CsCl3 (R-3m) was studied in r2SCAN meta-GGA (remark: doubtful), where its hole conductivity effective mass (directional harmonic mean) equals 2.204 m0. Cd₂Hg₂ZnSe₅ (Cm) ((001) biaxial strain, ε = -0.75%) was studied in DFT (PBEsol), where its lowest Γ-point phonon frequency excluding acoustic modes (imaginary reported as negative) equals 21.72 cm-1. Within DFT (PBEsol), ZrAuZn (P6₃/mmc) is found to have a room-temperature resistivity of 23 μΩ cm. GeSi₂ (I4₁/amd) (pressurized to 1.5 GPa) was studied in TPSSh, where its calculated band-gap energy equals 1.0 eV. Within HSE06 hybrid DFT, MgRuSn (Pmmm) is found to have a lowest Γ-point phonon frequency excluding acoustic modes (imaginary reported as negative) of 129.0 cm-1. Within PBEsol+D3(BJ), Cd2HgAsI3 (Pm) is found to have an average electron effective mass of 0.15 m0. SnPS3 (R-3) (-2% uniaxial strain along [11-20]) was studied in r2SCAN+rVV10, where its c lattice constant equals 19.20 Å, its theoretical density equals 3.388 g/cm³, its ⟨d_NN⟩ equals 2.189 Å, its shortest P–neighbor distance in the first coordination shell equals 2.017 Å, its largest P–ligand distance in the first coordination shell equals 2.212 Å and its mean strain normal to the load axis equals 1.115 %. In the lab, unstrained SnPS3 (monoclinic, second modification) shows a density of 3.56 g/cm³. Within HSE06 hybrid DFT, NiPtAl₄ (P4/mmm) is found to have a volume per atom of 16 Å³ per atom. Ba₂AlBiO₆ (Fm3̄m) was studied in WC, where its volume per atom equals 14 Å³ per atom. CdAs₂PbO₆ (R3) was studied in r2SCAN+rVV10, where its average electron effective mass equals 0.73 m0. InCuSn (F-43m) was studied in OFR2, where its E_form equals 0.0 eV per atom. Within PET-OMat-S (machine-learned potential), gamma′-TiCo₃ ((110) biaxial strain, ε = -2.4%) is found to have a lowest Γ-point phonon frequency excluding acoustic modes (imaginary reported as negative) of 186.6 cm-1. Ge₃Si₃C₂ (Pmm2) (pressurized to 6 GPa) was studied in HSE06 hybrid DFT, where its lowest Γ-point phonon frequency excluding acoustic modes (imaginary reported as negative) equals 85.51 cm-1. tungsten dinitride (WN₂) (Fd3̄m) ((001) biaxial strain, ε = +2.4%) was studied in DFT (PBEsol), where its strain energy per atom equals 9.031 meV atom⁻¹ and its ⟨σ_∥⟩ (tension positive) equals 2.397 GPa. Within HSE06 hybrid DFT, AgInSeS (Pm) is found to have a volume per atom of 27 Å³ per atom. Within r2SCAN meta-GGA, Cd₂HfSnO₆ (R3) ((0001) biaxial strain, ε = -1.5%) is found to have a strain energy per atom of 6.150 meV atom⁻¹ and a ⟨σ_∥⟩ (tension positive) of -5.260 GPa. Within mBEEF, Cs₄AuBr₂Cl (P2/m) (remark: doubtful) is found to have a hole conductivity effective mass (directional harmonic mean) of 2.692 m0. Ba₂Mg₂Al₅Ga (C222) was studied in DFT-LDA, where its average DOS within approximately ±0.4 eV of the Fermi level equals 0.364 states/eV per atom and its mixing energy relative to BaMgGa₃ and BaMgAl₃ in the I4̄m2 structure equals 14.38 meV atom⁻¹. NbRuMo₄ (Cmm2) was studied in DFT (PBEsol), where its average DOS within approximately ±0.2 eV of the Fermi level equals 0.993 states/eV per atom, its spin polarisation near the Fermi level equals -1.81 % and its maximum site-projected spin moment equals 0.147 Bohr magnetons. GaAlIn2As4 (P2/m) was studied in HSE06 hybrid DFT, where its average DOS within approximately ±0.4 eV of the Fermi level equals 0.230 states/eV per atom and its highest Gamma-point phonon wavenumber of the calculated cell equals 279.0 cm-1. MnPb₂ (I4/mcm) was studied in DFT-LDA (remark: not the ground state), where its volume per atom equals 22 Å³ per atom. Within PET-OMAD-S (machine-learned potential), Sn₃Pb₃S₂Se₄ (C2) is found to have a Debye temperature from elastic constants of 200.2 K. Within HSE06 hybrid DFT, Au2In2SnSb (R3m) is found to have a volume per atom of 25 Å³ per atom. Within r2SCAN meta-GGA, GaAl₄BAs₆ (Cm) (constrained to the GaAl₄BP₆ lattice) is found to have a calculated E_g (direct) of 1.039 eV. Within MACE-MPA-0 (machine-learned potential), InGa6P7 (Imm2) (+1.6% biaxial strain in the (001) plane) is found to have a strain energy per atom of 4.005 meV atom⁻¹ and a ⟨σ_∥⟩ (tension positive) of 1.814 GPa. Within r2SCAN+D3(BJ), MgGa₂Se₂Te₂ (C2) is found to have a static dielectric constant of 10. tetragonal perovskite lead titanium oxide ((110) biaxial strain, ε = +4.5%) was studied in r2SCANh, where its calculated E_g (direct) equals 3.802 eV. Within TM, LaBiO₄ (C2/c) is found to have an average electron effective mass of 0.38 m0. Within DFT (PBEsol), Mg₂CrSO₈ (Amm2) is found to have a volume per atom of 12 Å³ per atom. Sn₃GeSe₄ (Pm) was studied in DFT-LDA, where its lowest Γ-point phonon frequency excluding acoustic modes (imaginary reported as negative) equals 32.66 cm-1. Within DFT (PBEsol), Ni₆Au₃ZnCu₂ (C2/m) is found to have a mixing energy relative to Ni₂AuZn and Ni₂AuCu in the P4/mmm structure of 6.249 meV atom⁻¹, a Poisson's ratio (Voigt–Reuss–Hill average) of 0.351, a polycrystalline longitudinal sound velocity of 4.691 km/s, a polycrystalline transverse sound velocity of 2.246 km/s and a Debye temperature from elastic constants of 324.9 K. Within DFT (PBEsol), AgGa₂Ge (P4/mmm) is found to have a single-crystal elastic constant C33 of 98.88 GPa, a single-crystal elastic constant C44 of 8.99 GPa, a Drude ħω_p (rms average over x, y and z) of 9.382 eV, an intraband plasma energy for polarisation parallel to the basal plane of 9.178 eV, a c-axis Drude plasma frequency of 9.777 eV and a bulk resistivity × MFP, directional mean of 7.626 10⁻¹⁶ Ω m².